We ran r²SCAN+rVV10 on P63/mmc MoS2(0001) on P-3m1 CaZn2P2(0001) and found that its work per unit area to separate the interface into two free surfaces is 0.41 J/m^2, its minimum distance across the interface d_min is 2.88 Å and its interface dipole potential step ΔV is -0.01 eV.
When Fm-3m Ag(100) deposited on R-3 Ba2BiSbO6(11-20) is calculated with r²SCAN+rVV10 (remark: this method failed a lab check: work of separation), the work per unit area to separate the interface into two free surfaces is 0.84 J/m^2.
When I41/amd TbPO4(100) deposited on P63/mmc MoTe2(0001) is calculated with r²SCAN+rVV10, the work per unit area to separate the interface into two free surfaces is 0.41 J/m^2, the minimum distance across the interface d_min is 3.13 Å and the interface dipole potential step ΔV is 0.09 eV.
We ran r²SCAN+rVV10 on Pm-3m ScAl3(111) deposited on Pm-3m NbIr3(111) and found that its work per unit area to separate the interface into two free surfaces is 4.98 J/m^2, its minimum distance across the interface d_min is 2.67 Å and its work function of ScAl3 minus that of NbIr3 is -0.91 eV.
When P42/mnm GeO2(100) deposited on C2/m In2Si2O7(110) is calculated with r²SCAN+rVV10, the work per unit area to separate the interface into two free surfaces is 0.30 J/m^2, the minimum distance across the interface d_min is 2.51 Å and the interface dipole potential step ΔV is -0.36 eV.
When Pm-3m VIr3(111) on Pmmn Cu3Sn(100) is calculated with r²SCAN+rVV10, the work per unit area to separate the interface into two free surfaces is 4.03 J/m^2, the minimum distance across the interface d_min is 2.65 Å and the work function of VIr3 minus that of Cu3Sn is 0.64 eV.
We ran r²SCAN+rVV10 on B-type pentoxide-type Ta2O5(111) covered by Cr(110) (remark: this method failed a lab check: a work of adhesion's change between two substrates) and found that its reversible work per unit area to separate the interface into two free surfaces is 1.86 J/m^2, its effective work of adhesion min(W_sep, 2γ_metal) is 1.86 J/m^2 and its wetting angle is 114 degrees.
When scheelite-type LiYF4(112) covered by CuAu(101) is calculated with r²SCAN+rVV10 (remark: this method failed a lab check: a work of adhesion's change between two substrates), the reversible work per unit area to separate the interface into two free surfaces is 0.44 J/m^2, the effective work of adhesion min(W_sep, 2γ_metal) is 0.44 J/m^2 and the wetting angle is 133 degrees.
When Pm-3m LuMg(110) deposited on P63/mmc Li3P(0001) is calculated with r²SCAN+rVV10 (remark: this method failed a lab check: work of separation), the work per unit area to separate the interface into two free surfaces is 0.82 J/m^2.
We ran r²SCAN+rVV10 on Cc BiScO3(010) on P31c Si3N4(10-10) and found that its work per unit area to separate the interface into two free surfaces is 3.24 J/m^2, its minimum distance across the interface d_min is 1.63 Å and its interface dipole potential step ΔV is -2.29 eV.
When I-42d CuGaSe2(110) deposited on P-4m2 Si3Ge(112) [diamond structure (110)] is calculated with r²SCAN+rVV10, the reversible work per unit area to separate the interface into two free surfaces is 1.93 J/m^2, the closest atomic contact across the interface is 2.24 Å and the interfacial dipole shift is -0.21 eV.
We ran r²SCAN+rVV10 on 4H SiC(11-20) deposited on Pna21 CdP2(100) and found that its work per unit area to separate the interface into two free surfaces is 1.17 J/m^2, its minimum distance across the interface d_min is 2.33 Å and its interface dipole potential step ΔV is 0.97 eV.
We ran r²SCAN+rVV10 on F-43m SiC(110) deposited on I-42d CuAlTe2(110) and found that its work per unit area to separate the interface into two free surfaces is 1.41 J/m^2, its minimum distance across the interface d_min is 1.99 Å and its interface dipole potential step ΔV is 0.38 eV.
We ran r²SCAN+rVV10 on Pm-3m NbIr3(100) deposited on Pnma SrNbO3(010) and found that its work per unit area to separate the interface into two free surfaces is 4.05 J/m^2, its minimum distance across the interface d_min is 2.04 Å and its work function of NbIr3 minus that of SrNbO3 is 3.02 eV.
We ran r²SCAN+rVV10 on R3m NiS(11-20) deposited on Pm-3m BaSnO3(100) (remark: this method failed a lab check: work of separation) and found that its work per unit area to separate the interface into two free surfaces is 0.82 J/m^2.
We ran r²SCAN+rVV10 on P-421c Pd4S(001) deposited on Fddd RuAl2(101) (remark: this method failed a lab check: work of separation) and found that its work per unit area to separate the interface into two free surfaces is 4.12 J/m^2.
When I4/mcm RbN3(001) deposited on Pnnm CaCl2(010) is calculated with r²SCAN+rVV10, the work per unit area to separate the interface into two free surfaces is 0.69 J/m^2, the minimum distance across the interface d_min is 2.41 Å and the interface dipole potential step ΔV is -0.54 eV.
When rutile-type ZnF2(110) covered by TiAl(101) is calculated with r²SCAN+rVV10 (remark: this method failed its lab check), the reversible work per unit area to separate the interface into two free surfaces is 1.17 J/m^2, the effective work of adhesion min(W_sep, 2γ_metal) is 1.17 J/m^2 and the wetting angle is 115 degrees.
We ran r²SCAN+rVV10 on Cmc21 Sr2Nb2O7(010) deposited on Fd-3m Ge(110) and found that its work per unit area to separate the interface into two free surfaces is 0.77 J/m^2, its minimum distance across the interface d_min is 1.99 Å and its interface dipole potential step ΔV is -1.04 eV.
When Pm-3m FeCo(110) deposited on P-3m1 La2O3(01-11) is calculated with r²SCAN+rVV10 (remark: this method failed a lab check: work of separation), the work per unit area to separate the interface into two free surfaces is 1.39 J/m^2.
We ran r²SCAN+rVV10 on P4132 Mo3Al2C(100) deposited on P42/mnm IrO2(110) and found that its work per unit area to separate the interface into two free surfaces is 4.06 J/m^2, its minimum distance across the interface d_min is 1.76 Å and its work function of Mo3Al2C minus that of IrO2 is -1.73 eV.
When P63/mmc V2AlC(10-10) deposited on Fm-3m SrSe(100) is calculated with r²SCAN+rVV10 (remark: this method failed a lab check: work of separation), the work per unit area to separate the interface into two free surfaces is 0.70 J/m^2.
When Cmcm CaAg(010) deposited on Im-3m W(111) is calculated with r²SCAN+rVV10, the work per unit area to separate the interface into two free surfaces is 2.46 J/m^2, the minimum distance across the interface d_min is 2.94 Å and the work function of CaAg minus that of W is -1.31 eV.
When Pnma Sr3GeO(010) on P21 HfZrO4(001) [ferroelectric hafnia (100)] is calculated with r²SCAN+rVV10, the work per unit area to separate the interface into two free surfaces is 1.63 J/m^2, the minimum distance across the interface d_min is 1.92 Å and the interface dipole potential step ΔV is -1.06 eV.
We ran r²SCAN+rVV10 on P4/mmm FePt(100) deposited on P63mc InN(10-10) (remark: this method failed a lab check: work of separation) and found that its work per unit area to separate the interface into two free surfaces is 2.75 J/m^2.
We ran r²SCAN+rVV10 on I41md NbP(103) deposited on P4/mmm FePt(100) and found that its work per unit area to separate the interface into two free surfaces is 3.58 J/m^2, its minimum distance across the interface d_min is 2.28 Å and its work function of NbP minus that of FePt is 0.24 eV.
We ran r²SCAN+rVV10 on P63/mmc Ti(0001) on P6222 NbGe2(0001) and found that its work per unit area to separate the interface into two free surfaces is 4.90 J/m^2, its minimum distance across the interface d_min is 2.67 Å and its work function of Ti minus that of NbGe2 is 0.49 eV.
We ran r²SCAN+rVV10 on F-43m InSb(100) deposited on P21/c Ag2SiS3(001) and found that its work per unit area to separate the interface into two free surfaces is 0.89 J/m^2, its minimum distance across the interface d_min is 2.65 Å and its interface dipole potential step ΔV is -0.11 eV.
We ran r²SCAN+rVV10 on CrB-type NbB(010) covered by La(111) and found that its reversible work per unit area to separate the interface into two free surfaces is 3.06 J/m^2, its effective work of adhesion min(W_sep, 2γ_metal) is 1.70 J/m^2, its wetting angle is 0 degrees and its interfacial spacing d is 2.38 Å.
When R-3m As(0001) deposited on P-4m2 InGaSb2(100) [zincblende (110)] is calculated with r²SCAN+rVV10 (remark: this method failed a lab check: work of separation), the work per unit area to separate the interface into two free surfaces is 0.27 J/m^2.
We ran r²SCAN+rVV10 on P4/nmm TaMoN(001) deposited on P4/mmm NbRu(101) and found that its work per unit area to separate the interface into two free surfaces is 3.65 J/m^2, its minimum distance across the interface d_min is 2.17 Å and its work function of TaMoN minus that of NbRu is -1.79 eV.
We ran r²SCAN+rVV10 on Cd(0001) on Ti-ended TiB2(0001) (aluminium diboride structure) and found that its reversible work per unit area to separate the interface into two free surfaces is 3.04 J/m^2, its effective work of adhesion min(W_sep, 2γ_metal) is 0.92 J/m^2, its wetting angle is 0 degrees and its interfacial spacing d is 2.40 Å.